Computed values

r²SCAN predicts that a neutral La vacancy (14-fold site) in La5Pd2Au [#140] (32-atom simulation cell) has a mean outward NN displacement Δr around the defect of -0.097 Å and a maximum host-atom displacement of 0.287 Å.
r²SCAN+D3(BJ) predicts that a neutral S vacancy in HfPt4S2Se8 [#164] (45-atom simulation cell) has a mean outward NN displacement Δr around the defect of 0.035 Å and a maximum host-atom displacement of 0.131 Å.